ordered Sr₂Cu₂Te₀.₅S₀.₅Se₂ in P1̄, #2 was studied in MACE-MPA-0 (machine-learned potential) (remark: without LO-TO splitting), where its ω_max(Γ) equals 294 cm-1.
K1 O3 Ta1 in Pm3̄m, #221 (ε_biax = -1% in the (110) plane) was studied in DFT (r2SCAN), where its E(ε) − E(0) equals 3.678 meV/atom and its half-trace of the in-plane stress tensor (compression negative) equals -4.409 GPa.